Simulation summary

| Formula | Symmetry | System | Functional | Result |
|---|---|---|---|---|
| Bi2TiO5 | Pnma, No. 62 | mobile holes (h⁺) | HSE06 with spin–orbit coupling | Seebeck coefficient at 900 K (doping 1e+18 per cm³) 777 μV/K; Seebeck coefficient at 900 K (doping 1e+19 per cm³) 579 μV/K; Seebeck coefficient at 900 K (doping 1e+20 per cm³) 381 μV/K; Seebeck coefficient at 900 K (doping 1e+21 per cm³) 191 μV/K |
| Hf5Ge3 | P63/mcm, No. 193 | - | PBEsol with spin–orbit coupling | resistivity rise at 300 K 0.35 % per K; resistivity at 77 K 7.0 μΩ cm; resistivity of 8nm wire along best of three axes at 300 K 33 μΩ cm; current weighted mean free path at 300 K 6.5 nm; Drude lifetime at 300 K 15 fs; electronic thermal conductivity by Wiedemann Franz at 300 K 19 W/(m K) |